Simulation summary

Within r²SCAN, a Zn atom (bonded to 4 O; 3.40 Å from the defect) at interstitial H (charge -1; as a hydroxyl; nearest metals Zn at 2.4 Å, In at 2.5 Å, Zn at 2.6 Å, In at 2.6 Å and Zn at 2.8 Å) in amorphous In-Zn mixed oxide with a molar In-to-Zn ratio of 1:3 (remark: not checked against measurements; a learned potential made the glass; metals trap two of the electrons, and in HSE06 such forms are almost never as stable as charge +1; includes a lasting rearrangement of the glass; without the cell's charged background, about 0.2 eV higher per unit of positive charge; with the core hole its sign may differ) is found to have a ΔEB(Zn 1s, initial state) with respect to the pristine-film Zn average of -0.20 eV and an initial-state contribution to the Zn 1s binding energy shift, referenced to the same atom with no defect present of 0.05 eV. Within r²SCAN, a Zn atom (bonded to 4 O; 3.22 Å from the defect) at an O vacancy (charge 0; the missing O was bonded to 3 Ga; nearest metals Ga at 1.5 Å, Ga at 1.7 Å, Ga at 2.7 Å, Zn at 3.1 Å and Zn at 3.2 Å) in amorphous Ga-Zn mixed oxide with a molar Ga-to-Zn ratio of 1:1 (remark: not checked against measurements; a learned potential made the glass; with the core hole its sign may differ) is found to have a ΔEB(Zn 1s, initial state) with respect to the pristine-film Zn average of 0.25 eV and an initial-state contribution to the Zn 1s binding energy shift, referenced to the same atom with no defect present of -0.13 eV. Within r²SCAN, a Zn atom (bonded to 4 O; 3.84 Å from the defect) at an O vacancy (charge 0; the missing O was bonded to 1 In and 2 Ga; nearest metals In at 1.6 Å, Ga at 1.6 Å, Ga at 2.5 Å, Ga at 3.3 Å and Ga at 3.6 Å) in low-density non-crystalline InGaZnO4 (mass density 4.75 g/cm³) (remark: not checked against measurements; a learned potential made the glass; includes a lasting rearrangement of the glass; with the core hole its sign may differ) is found to have a ΔEB(Zn 1s, initial state) with respect to the pristine-film Zn average of -0.99 eV and an initial-state contribution to the Zn 1s binding energy shift, referenced to the same atom with no defect present of -0.36 eV. Within r²SCAN, a Zn atom (bonded to 4 O and 1 H; to 5 O without the defect; 1.78 Å from the defect) at interstitial H (charge -1; as H on metal; nearest metals Zn at 1.6 Å, Zn at 1.8 Å, In at 2.9 Å, Zn at 3.0 Å and In at 3.3 Å) in amorphous In-Ga-Zn oxide (In:Ga:Zn = 1:1:4) (remark: not checked against measurements; a learned potential made the glass; usually not the lowest form at this charge; without the cell's charged background, about 0.2 eV higher per unit of positive charge; with the core hole its sign may differ) is found to have a ΔEB(Zn 1s, initial state) with respect to the pristine-film Zn average of 0.24 eV and an initial-state contribution to the Zn 1s binding energy shift, referenced to the same atom with no defect present of -0.03 eV. Within r²SCAN, a Zn atom (bonded to 4 O; 3.28 Å from the defect) at an O vacancy (charge +2; the missing O was bonded to 1 In and 3 Zn; nearest metals In at 2.3 Å, Zn at 2.4 Å, Zn at 2.5 Å, Zn at 2.7 Å and Zn at 3.3 Å) in amorphous In-Zn mixed oxide with a molar In-to-Zn ratio of 1:2 (remark: not checked against measurements; a learned potential made the glass; without the cell's charged background, about 0.2 eV higher per unit of positive charge; with the core hole its sign may differ) is found to have a ΔEB(Zn 1s, initial state) with respect to the pristine-film Zn average of -0.15 eV and an initial-state contribution to the Zn 1s binding energy shift, referenced to the same atom with no defect present of 0.03 eV. A Zn atom (neighbours O at 1.98, 1.99 and 2.23 Å; H at 1.65 Å; nearest metal Ga at 3.10 Å; 1.65 Å from the defect) at interstitial H (charge -1; as H on metal; nearest metals Zn at 1.6 Å, In at 2.0 Å, In at 3.3 Å, Ga at 3.4 Å and In at 3.6 Å) in amorphous In-Ga-Zn oxide (In:Ga:Zn = 2:2:1) was studied in r²SCAN (remark: not checked against measurements; a learned potential made the glass; usually not the lowest form at this charge; includes a lasting rearrangement of the glass; without the cell's charged background, about 0.2 eV higher per unit of positive charge; with the core hole its sign may differ), where its ΔEB(Zn 1s, initial state) with respect to the pristine-film Zn average equals 0.55 eV and its initial-state contribution to the Zn 1s binding energy shift, referenced to the same atom with no defect present equals 0.08 eV. Within r²SCAN, a Zn atom (with a share of the trapped electrons; neighbours O at 1.94 and 2.07 Å; H at 1.77 Å; nearest metal In at 2.56 Å; 1.47 Å from the defect) at an O vacancy holding one H (charge -1; as H on metal; the missing O was bonded to 2 In and 2 Zn; nearest metals Zn at 1.5 Å, Zn at 2.1 Å, In at 2.5 Å, In at 2.5 Å and In at 2.9 Å) in amorphous mixed oxide of indium, gallium and zinc in the atomic proportions 2:1:1 (remark: not checked against measurements; a learned potential made the glass; it may ionize in a larger cell; metals trap two of the electrons, and in HSE06 such forms are almost never as stable as charge +1; includes a lasting rearrangement of the glass; without the cell's charged background, about 0.2 eV higher per unit of positive charge; with the core hole its sign may differ) is found to have a ΔEB(Zn 1s, initial state) with respect to the pristine-film Zn average of 1.23 eV and an initial-state contribution to the Zn 1s binding energy shift, referenced to the same atom with no defect present of 0.76 eV. A Zn atom (bonded to 4 O; 3.67 Å from the defect) at an O vacancy holding one H (charge +1; as H on metal; the missing O was bonded to 4 In; nearest metals In at 2.1 Å, In at 2.2 Å, In at 2.2 Å, In at 2.4 Å and Zn at 3.5 Å) in amorphous In-Zn oxide (In:Zn = 1:1) was studied in r²SCAN (remark: not checked against measurements; a learned potential made the glass; without the cell's charged background, about 0.2 eV higher per unit of positive charge; with the core hole its sign may differ), where its ΔEB(Zn 1s, initial state) with respect to the pristine-film Zn average equals -0.03 eV and its initial-state contribution to the Zn 1s binding energy shift, referenced to the same atom with no defect present equals 0.01 eV. Within r²SCAN, a Zn atom (bonded to 4 O; 1.94 Å from the defect) at an O vacancy (charge +2; the missing O was bonded to 1 Ga and 3 Zn; nearest metals Zn at 1.9 Å, Zn at 2.4 Å, Ga at 2.8 Å, Zn at 3.0 Å and Zn at 3.1 Å) in amorphous In-Ga-Zn oxide (In:Ga:Zn = 1:3:6) (remark: not checked against measurements; a learned potential made the glass; without the cell's charged background, about 0.2 eV higher per unit of positive charge; with the core hole its sign may differ) is found to have a ΔEB(Zn 1s, initial state) with respect to the pristine-film Zn average of 0.56 eV and an initial-state contribution to the Zn 1s binding energy shift, referenced to the same atom with no defect present of 0.31 eV. Within r²SCAN, a Zn atom (bonded to 4 O; 3.28 Å from the defect) at interstitial H (charge -1; as a hydroxyl; nearest metals Zn at 2.6 Å, In at 2.7 Å, In at 2.7 Å, In at 2.8 Å and Zn at 3.0 Å) in amorphous mixed oxide of indium, gallium and zinc in the atomic proportions 2:1:2 (remark: not checked against measurements; a learned potential made the glass; metals trap two of the electrons, and in HSE06 such forms are almost never as stable as charge +1; includes a lasting rearrangement of the glass; without the cell's charged background, about 0.2 eV higher per unit of positive charge; with the core hole its sign may differ) is found to have a ΔEB(Zn 1s, initial state) with respect to the pristine-film Zn average of 0.08 eV and an initial-state contribution to the Zn 1s binding energy shift, referenced to the same atom with no defect present of 0.29 eV. A Zn atom (bonded to 4 O; 3.53 Å from the defect) at an O vacancy (charge 0; the missing O was bonded to 3 Ga; nearest metals Ga at 1.5 Å, Ga at 1.7 Å, Ga at 2.6 Å, Ga at 3.4 Å and Zn at 3.4 Å) in amorphous In-Ga-Zn oxide (In:Ga:Zn = 1:2:1) was studied in r²SCAN (remark: not checked against measurements; a learned potential made the glass; with the core hole its sign may differ), where its ΔEB(Zn 1s, initial state) with respect to the pristine-film Zn average equals 0.26 eV and its initial-state contribution to the Zn 1s binding energy shift, referenced to the same atom with no defect present equals 0.10 eV. Within r²SCAN, a Zn atom (bonded to 4 O; 2.56 Å from the defect) at interstitial H (charge +1; as a hydroxyl; nearest metals Ga at 2.5 Å, Zn at 2.6 Å, Zn at 2.6 Å, Zn at 2.7 Å and Zn at 2.7 Å) in amorphous mixed oxide of indium, gallium and zinc in the atomic proportions 1:3:2 (remark: not checked against measurements; a learned potential made the glass; without the cell's charged background, about 0.2 eV higher per unit of positive charge; with the core hole its sign may differ) is found to have a ΔEB(Zn 1s, initial state) with respect to the pristine-film Zn average of 0.41 eV and an initial-state contribution to the Zn 1s binding energy shift, referenced to the same atom with no defect present of 0.41 eV.